DFT results

[PET-OMat-S (machine-learned potential)] bcc Fe, (001) slab, 7.1 Å thick: surface energy = 2.67 J/m² [experiment: Fe (bcc, Im-3m): mean surface energy = 2.1 J/m²]